Calculated properties

r2SCAN predicts that Al on Sn's site in rutile SnO2 (space group P42/mnm) (remark: this charge state isn't settled) has a dNN(Al–O) at q = +3 of 1.74 Å and a magnitude of the Al displacement from its lattice site for defect charge +3 of 0.65 Å.